Computed values

At the RPBE//r2SCAN+rVV10 level, the reaction Ge2H6(g) → GeH3* + GeH3* (dissociative adsorption; the two halves go to facing atoms of two dimer rows) at whichever two nearby dimer atoms give the lowest path (bare Si and bare Si) on clean dimer-reconstructed Si(001)-2×1, four dimers per supercell (1.18 nm² supercell) (remark: r2SCAN+rVV10 missed its lab check on barriers; a spin crossing wasn't calculated; a state with two lone dangling bonds may have a lower, spin-polarized form; its electronic state is in doubt) shows a reverse activation energy of 2.01 eV. According to RPBE//r2SCAN+rVV10, the etch step (*O)3Si(OCH3) + HF(g) + H2O(g) → (*O)2SiF(OCH3) + *OH + H2O(g) (HF breaking the Si-O back bond, with H2O as the proton's relay) on α-cristobalite SiO2(101) with 4.9 single silanols per nm² (1.63 nm² cell) (remark: r2SCAN+rVV10 missed its lab check on barriers; the product is barely a minimum) has an energy barrier for the back reaction from the adsorbed product complex of -0.09 eV.